Calculated properties

Compound  Space group  System  Theory  Remark  Result  lab value
B-tantalum(V) oxide  C2/c  Ga<sub>Ta</sub> center, 8.33% Ga  DFT (PBEsol)  doubtful: the moment doesn't fit the electron count, so bands are partly filled on this k-mesh  calculated widest gap near the Fermi level 2.986 eV; calculated gap between filled and empty levels 0.000 eV  undoped Ta2O5 (phase not stated): band gap = 4.2 eV (300 K)
VTi<sub>3</sub>  -  slab model of the (110) surface, about 11 Å thick, with Ta for the outermost Ti  MGGAC  -  work function 3.75 eV  -
GaZnZr<sub>4</sub>  P4/mcc  (101) facet, 4.1 Å film  DFT (PBEsol)  -  density of states within about 0.2 eV of the Fermi level 1.323 states/eV per atom  -
GaFeV  I4mm  (110) facet, 10.0 Å film  DFT (r2SCAN)  -  surface energy 1.92 J/m2  -
B5P2AsBiSb  P1  -  hybrid DFT (HSE06)  -  transverse speed of sound in a polycrystal 4.557 km/s; elastic Debye temperature 610.5 K  -
Cd<sub>2</sub>BaCs<sub>2</sub>O<sub>4</sub>  C2/m  (010) facet, 4.0 Å film  DFT (PBEsol)  -  surface energy 0.34 J/m2  -
SnPd<sub>7</sub>Ge<sub>2</sub>  I4/mmm  -  DFT (PBEsol)  -  lowest optical phonon at the zone centre (negative if imaginary) 73.63 cm⁻¹  -
demicheleite-(Cl) (BiSCl)  Pnma  Mg substituting for Bi, 25% Mg  DD-r²SCANH  -  calculated widest gap near the Fermi level 1.365 eV; calculated gap between filled and empty levels 0.993 eV; net spin moment of the cell 1 μB; largest spin moment on one atom 0.443 μB  undoped BiSCl (SbSI type, Pnma): band gap = 1.89 eV
NbYN<sub>2</sub>  Pnma  (100) facet, 11.2 Å film  AM05  -  density of states within about 0.2 eV of the Fermi level 0.360 states/eV per atom  -
V<sub>2</sub>Se<sub>3</sub>  P-1  (001) facet, 7.8 Å film  DFT (r2SCAN)  not the ground state  net moment 0.80 μB/atom  -
Hg<sub>2</sub>MgTe<sub>3</sub>  Imm2  (100) facet, 9.2 Å film  LAK  -  calculated band gap 1.47 eV  -
Si<sub>2</sub>CGe  Fmm2  (110) facet, 8.1 Å film  hybrid DFT (HSE06)  -  calculated smallest direct gap 0.296 eV  -